Calculated properties

LDA gives BiK$_2$Na (F$\bar{4}$3m, No. 216) (keeping the K$_2$NaSb lattice) a calculated minimum vertical band gap of 0.504 eV. GW (G0W0@HSE06) predicts that Hg$_4$PbSe$_4$Te (I$\bar{4}$m2, No. 119) (keeping the CdHg$_4$Se$_4$Te lattice) has a calculated minimum vertical band gap of 0.569 eV. evGW0@r²SCAN gives S$_2$Se$_4$SnZr$_2$ (P3m1, No. 156) (keeping the Zr$_2$TiS$_2$Se$_4$ lattice) a calculated minimum vertical band gap of 1.799 eV. LDA predicts that GeBi2Te4 (R-3m) has a calculated minimum vertical band gap of 0.579 eV. In the lab, GeBi2Te4 (R-3m) shows a band gap of 0.19 eV (trigonal).